Computed values

We ran DFT-r2SCAN on a free-standing 0.76 nm diameter [100] nanowire of ScAl (Pm-3m) (8 atoms per repeat, as Al4Sc4) (remark: this method missed its lab check on elements' work functions; magnetic here, unlike the bulk, perhaps spuriously) and found that its work function is 3.66 eV. We ran DLPNO-CCSD(T)/CBS//B3LYP-D4 plus ωB97M-V/SMD solvation with no outer waters and a literature proton hydration energy on aqueous-phase dissociation according to [Cd(C2H3O2)(H2O)6]⁺ ⇄ H⁺ + [Cd(C2H3O2)(OH)(H2O)3] + 2 H2O (ligand, in any protonation state: acetate) (remark: the same calculation in ωB97M-V/SMD missed its lab check; the method's mean absolute error on like measurements is 4.4 log units) and found that its pKa (25 °C) is 6.7. When a single Mg adatom on bare CoSi2(111), ending in a Si-Co-Si trilayer (no reaction with the surface) is calculated with r²SCAN+rVV10 (remark: this method missed its lab check), the atomic binding energy to the surface, referenced to the atom in vacuum (positive if bound) is 3.21 eV. When the reaction O-Si(NCO)3* + H2O → O-Si(NCO)2(OH)* + HNCO (co-reactant's ligand exchange; following O-H* + Si(NCO)4 → O-Si(NCO)3* + HNCO; the grafted Si is bonded to one O of the surface) on α-cristobalite SiO2(101) with a single-silanol density of 4.9 nm⁻² (cell area 1.63 nm²) is calculated with r²SCAN+rVV10, the lower bound on the magnitude of the unstable-mode frequency at the transition state is 443 cm⁻¹. We ran r²SCAN+rVV10 on P42/nmc-phase Hf0.25Zr0.75O2 whose cation sites are 6.25% Sr and whose O sites are 3.12% vacant, the vacancies compensating the dopant (stress-free, Zr23Hf7Sr2O62 SQS supercell, one configuration) (remark: the tetragonal cell is distorted, and is tetragonal only on average; nearer to cubic than to tetragonal) and found that its average volume per cation is 33.88 Å^3. When In adsorbed on free-standing monolayer 1T-HfSe2 is calculated with rev-vdW-DF2 (remark: depends on the cell's size; not checked against measurements), the binding energy of the free neutral atom to the sheet (positive if bound) is 2.27 eV. We ran DFT-HSE06 on hafnium on the gallium site in ordered Ga0.875Al0.125As (F-43m, No. 216) (ordered alloy, 24g, As×4 at 2.46 Å on average) and found that its shortest Hf–As bond length, q = +1 is 2.59 angstrom and its Hf off-site displacement, q = +1 is 0.09 angstrom. When Mo-O bond breaking by acid hydrolysis (H3O⁺, aqueous) in the MoO2(OH)-OMoO2OH cluster model of MoO3 (2 additional explicit water molecules, 1 M etchant, hydrolysis) is calculated with LC-ωPBE-D3(BJ)/SMD//B3LYP-D4 (remark: this method missed its lab check; includes the metal's uptake of water; the metal may hold too few waters; forms with a further bridge, which can be much lower, were left out), the Gibbs free energy of the reactant complex relative to the separated reactants at 25 °C is 17.2 kJ/mol, the transition-state Gibbs energy measured from the separated reactants, for breaking of the Mo-O bond and transfer of H, 25 °C is 49.7 kJ/mol and the free energy of the product complex with respect to the isolated reactants at 25 °C is 41.4 kJ/mol. We ran r²SCAN + harmonic transition-state theory on interstitial sulfur diffusion in vanadium silicide (VSi2) (P6_222, No. 180) (via S–Si kick-out, fastest direction in (001), S2 partial pressure 1 bar, dilute limit with compound formation ignored) (remark: not checked against measurements; an unconverged hop may be higher; reaching this path from the most stable site may cost more) and found that its base-10 logarithm of the permeability in atoms per meter per second at 100 °C is -56.7, its base-10 logarithm of the permeability in atoms per meter per second at 400 °C is -24.0 and its base-10 logarithm of the permeability in atoms per meter per second at 800 °C is -8.8. When gaseous In(NCO)3 (name: tris(isocyanato)indium) is calculated with binary-encounter-Bethe (BEB) theory on G0W0 levels//ωB97X-D3(BJ) (remark: not checked against measurements), the total ionisation cross section σ_ion for 12 eV electrons is 0.120 Å², the total ionisation cross section σ_ion for 15 eV electrons is 1.33 Å², the total ionisation cross section σ_ion for 20 eV electrons is 4.25 Å², the total ionisation cross section σ_ion for 30 eV electrons is 9.40 Å², the total ionisation cross section σ_ion for 50 eV electrons is 14.8 Å² and the total ionisation cross section σ_ion for 70 eV electrons is 16.7 Å². We ran DFT-r2SCAN on platinum diffusing by the vacancy mechanism in Rh-Al compound RhAl (Pm-3m, No. 221) (on the Al sublattice, in a pair with one Al vacancy) (remark: not checked against measurements; an upper bound; activation energies built on it missed their lab check) and found that its migration barrier in all three dimensions is 2.54 eV and its highest saddle-point energy for solute jumps, relative to the most stable solute–vacancy pair is 1.58 eV. When an intermediate of the gas-phase ligand exchange WOCl4 + Ga(CH3)3 → WO(CH3)Cl3 + Ga(CH3)2Cl (singlet, with both the old and the new bonds) is calculated with ωB97M-V//ωB97X-D3(BJ) (remark: not checked against measurements), the ΔH_298 with respect to the isolated reactants is -14.4 kJ/mol. When O-vacancy defect in an a-In-Zn-O film composition of In:Zn = 1:2 (atomic) (model 5 (156 atoms/cell)) is calculated with HSE06 (relaxed in HSE06) + transition-state theory with r²SCAN prefactors (remark: a learned potential made the glass; not checked against measurements; corrected for the glass's own relaxation), the trap-limited defect diffusivity at 200 °C as log10(D in cm²/s), EF at the CBM, trapping in charge state 0 is -15.5 and the trap-limited defect diffusivity at 400 °C as log10(D in cm²/s), EF at the CBM, trapping in charge state 0 is -10.9. We ran HSE06 (relaxed in HSE06) on H at an interstitial site in amorphous Ga-Sn oxide (Ga:Sn = 1:1 at. ratio) (remark: a learned potential made the glass; probably too shallow; leaves out levels buried in the valence band) and found that its site-to-site spread (SD) of the occupied H Kohn-Sham eigenvalue, charge state -1 is 0.25 eV. We ran binary-encounter-Bethe (BEB) theory on G0W0 levels//ωB97X-D3(BJ) on gaseous HfClBr (name: bromochlorohafnium) (remark: not checked against measurements; spin-contaminated) and found that its ionization rate constant Kiz for Maxwellian electrons at Te = 2 eV is 8.6e-16 m³/s, its ionization rate constant Kiz for Maxwellian electrons at Te = 3 eV is 5.3e-15 m³/s, its ionization rate constant Kiz for Maxwellian electrons at Te = 5 eV is 2.7e-14 m³/s and its ionization rate constant Kiz for Maxwellian electrons at Te = 10 eV is 1.1e-13 m³/s. When the reaction NiCpN* → Ni(Cp)* + N* on Al-terminated NiAl(100) is calculated with harmonic transition-state theory on rev-vdW-DF2 (remark: this method missed its lab check on barriers), the log₁₀ of the forward rate constant kf (s⁻¹) at 200 °C is 8.2, the log₁₀ of the forward rate constant kf (s⁻¹) at 300 °C is 9.0, the log₁₀ of the forward rate constant kf (s⁻¹) at 400 °C is 9.6 and the 300 °C reverse rate constant per site at unit coverages, log10(k/s⁻¹) is -2.7. When oxygen vacancy (V_O) in the vicinity of the HfSiO4/Si(001) interface (in a-HfSiO4 at a distance of 5.6 Å from interface 1, where the upper Si(001) surface meets HfSiO4, position coordinated to 1 Hf and 1 Si) is calculated with DFT-r2SCAN (remark: one site in one model; one charge is only metastable; the same calculation in HSE06 missed its lab check), the ε(+1/0) − E_VBM, Si is -0.46 eV. We ran DFT-r2SCAN on C-doped AlAs (F-43m, 6.25% of Al sites substituted, 1.4×10²¹ cm⁻³) (periodically repeated neutral dopants, lattice constants fixed at the undoped r2SCAN values, no SOC) (remark: not checked against measurements) and found that its calculated mean energy of the majority-spin in-gap impurity band above the valence band maximum is 1.18 eV, its calculated lower edge of the majority-spin in-gap impurity band relative to the VBM is 0.85 eV, its calculated energy from the top of the valence band to the top of the majority-spin impurity band within the bandgap is 1.30 eV, its proportion of majority-spin in-gap impurity band states occupied by electrons is 85 %, its degree of localisation on C of the majority-spin impurity band in the gap is 23 % and its contribution of the atoms neighboring C to the majority-spin in-gap impurity band is 42 %. When an O atom (bonded to 2 Si at 1.60 to 1.76 Å with an angle of 116°; 2.9 Å from the defect's centre; 0.4 Å into the amorphous SiO2 from the interface at the C face (000-1) of 4H-SiC) at a Si vacancy (charge -1; spin moment 1 μB; 1.4 Å into the 4H-SiC from the interface at the C face (000-1) of 4H-SiC) in a stack of SiO2 on polar 4H-SiC surfaces is calculated with HSE06 ΔSCF (remark: atoms' shifts narrowly missed their lab check; one small model of the interface; the mean of any spin-split line; atoms move off their sites), the oxygen 1s binding energy minus its average over the interior of the amorphous SiO2 lacking the defect is -2.28 eV. We ran r²SCAN molecular dynamics on the recoil ejection of NH from the surface of β-Si3N4(0001) carrying 6.0 nm⁻² F and 6.0 nm⁻² NH (kick 25° from the outward normal at a random open azimuth to the group NH as a whole, which has 2 N-Si bonds to the surface and whose N lies 1.32 Å below the highest atom, 1.50 nm² cell at 0 K) (remark: not checked against measurements) and found that its estimated asymptotic outward kinetic energy of NH for an initial recoil energy of 11.47 eV is 1.76 eV and its estimated asymptotic outward kinetic energy of NH for an initial recoil energy of 12.1 eV is 1.72 eV. We ran DFT-r2SCAN on a regular aluminum–oxygen bond near the interface of Al2O3 on As-terminated In0.5Ga0.5As(001) (1.0 Å into the amorphous Al2O3 from interface 1, the upper As-terminated (001) face of In0.5Ga0.5As against Al2O3, total charge 0, reaction: Al-O + NH3 → Al-NH2 + H-O) (remark: one path at one site in one model; the bonds that change differ from those named; an end point may not be fully relaxed; not checked against measurements) and found that its initial-state energy relative to the isolated neutral site and gas-phase NH3 is -0.55 eV and its energy of the transition state with respect to the neutral site plus free NH3 is 2.29 eV. When one C atom captured by the Hf monovacancy in hafnium boride (HfB2) (P6/mmm, No. 191) (C coordination: 3 B, host B off-site) is calculated with DFT-r2SCAN, the Bader charge on C is -2.07 e and the volume of the C atom's Bader basin is 12.2 Å^3. When gaseous Pd(OH)(hfac)⁻ (doublet, anion of: (hexafluoroacetylacetonato)(hydroxo)palladium) is calculated with ωB97X-D3(BJ), the zero-point energy EZP is 2.143 eV. We ran LC-ωPBE-D3(BJ)/SMD//B3LYP-D4 with no outer waters and a literature proton hydration energy on the aqueous equilibrium [Ce(C2HO4)(H2O)8]³⁺ ⇌ [Ce(C2O4)(H2O)6]²⁺ + 2 H2O + H⁺ (ligand, in any protonation state: oxalate) (remark: the same calculation in ωB97M-V/SMD missed its lab check; the method's mean absolute error on like measurements is 4.1 log units) and found that its pKa (25 °C) is -13.1. When the band of the antisymmetric Si-C stretch of CH3 bonded to Si (mixed with the rock of CH3 bonded to Si; the lower in wavenumber of 2 such; one mode per cell) at the reacting site after the step SiMe3Cl → SiMe3* + Cl* on bare buckled-dimer Si(100)-p(2×2) surface (1.2 nm² surface cell) is calculated with DFT-PBEsol (remark: not checked against measurements; the product may have lower forms), the infrared intensity per cell for polarization perpendicular to the surface is 0.2 km/mol. When one H2 molecule in amorphous SnO2 (at one cell's bottleneck, in a ring of 4 Sn and 4 O atoms, centred 1.63 Å from the nearest atom of the undisturbed glass, closest contact H to O 1.95 Å) is calculated with r²SCAN on r²SCAN+rVV10 geometries (remark: not checked against measurements; a learned potential made the glass; for the intact gas, which may also react with the glass; a lower path may be missing), the ETS − E_gas for permeation (TS: highest point of the easiest path through the glass, gas: free-gas reference state) is 2.67 eV and the migration barrier from the lowest-energy site to the highest saddle point on the most favorable path through the glass is 2.06 eV. We ran PBEsol on HSE06 geometries on chromium on the zinc site in zinc oxide (ZnO) (charge +1, spin 3/2, about Cs symmetry, nucleus: O with 1 Cr at 1.89 Å and 3 Zn at 2.04 Å, 1.89 Å from the atom with the most spin) and found that its a_iso(¹⁷O) is 0.20 MHz, its anisotropic ¹⁷O hyperfine coupling constant b (A∥ = a + 2b) is 2.96 MHz, its CQ(¹⁷O) is -1.62 MHz and its net spin within the atom's Voronoi cell is 0.031 electrons. We ran HSE06 on r²SCAN geometries on a Ga atom (bonded to 4 O; 3.56 Å from the defect) at an O vacancy (charge +2; the missing O was bonded to 3 In and 1 Ga; nearest metals In at 2.3 Å, In at 2.3 Å, Ga at 2.5 Å, In at 2.9 Å and Ga at 3.6 Å) in amorphous indium-gallium oxide (1:2 In:Ga) (remark: such values missed their lab check; a learned potential made the glass; includes a lasting rearrangement of the glass) and found that its ⁷¹Ga QCC (C_Q) is -22.1 MHz. When the gas-phase reaction W(OH)2F4 + H2O → W(OH)3F3 + HF is calculated with CCSD(T)//ωB97X-D3(BJ) (remark: the same calculation in ωB97M-V missed its lab check on transition metals' reaction enthalpies), the 298 K reaction enthalpy is 15.5 kJ/mol. When a shorted metal-ferroelectric-metal structure of Pca2_1 Hf0.5Zr0.5O2(001) with O-terminated RuO2(100) as top and bottom electrodes (8 cation planes thick, ordered alloy, rutile RuO2 strained to fit the film, abrupt single-domain model, polarization counted from cubic fluorite, with 1/2 O removed for each outermost cation at its top interface, polarized away from the top interface, at the interface that the polarization points toward) is calculated with r²SCAN+rVV10 (remark: not checked against measurements; the film reconstructed here), the interface distance d from the film's terminal cations to the electrode's first atomic layer is 1.44 angstrom, the electrode rumpling (first atomic layer) is 0.58 angstrom, the net Bader charge on the half of the electrode adjacent to the interface is -2.71 e/nm², the average Bader charge per O atom in the film's outermost O layer is -1.16 e and the largest outward offset of the film's O from its terminal cation layer is 1.21 angstrom. We ran DFT-r2SCAN on Sb migration by the vacancy mechanism in RhSi (Pnma) (on Si's site, paired with a vacancy of Si, axes b < a < c) (remark: this method missed its lab check) and found that its activation energy of diffusion at a fixed vacancy concentration is 1.13 eV. When vanadium (V, which isn't a vacancy) on Si's site next to interstitial C in 4H-SiC (P63mc) (4H polytype, charge 0, spin 1/2, on the quasi-cubic site of Si, about Cs symmetry) is calculated with r²SCAN on HSE06 geometries, the sum of C atomic spin populations is 0.25 electrons, the sum of Si atomic spin populations is 0.14 electrons and the sum of V atomic spin populations is 0.61 electrons.